## Li$_2$RbPSe$_2$S$_2$ (space group Fmm2, No. 42)
TPSSh results
remark: doubtful: it includes the strain energy of another functional's geometry
mixing energy relative to Li$_2$RbPS$_4$ and Li$_2$RbPSe$_4$ in the I-42m structure: 3.990 meV atom⁻¹